{"formula": "Bi5SbTe9", "sg": "Cm", "xc": "PBE+D3(BJ)", "average spacing between adjacent layers [Å]": 10.08}